Calculated properties

Within r2SCAN+rVV10, tetragonal Lu2Be2SiO7 in P-421m, #113 is found to have a shear modulus of 100 GPa and a Young modulus of 254 GPa. hexagonal ErMgAu intermetallic in P-62m, #189 was studied in DFT-r2SCAN, where its density equals 9.79 g/cc, its energy above the convex hull of competing phases equals -40 meV/atom and its density of states at the Fermi energy equals 0.66 per eV per atom. The (100) surface of Ra3Sb4 in Fdd2 was studied in r2SCAN+rVV10, where its E_surf equals 0.5 J/m^2. Experiment gives YS2 (phase not stated) a density of 4.35 g/cm³ (x-ray). Within DFT-r2SCAN, YS2 in P21/c is found to have a density of 4.19 g/cc, an energy above the convex hull of competing phases of 17 meV/atom and an energy of cohesion of 5.33 eV/atom.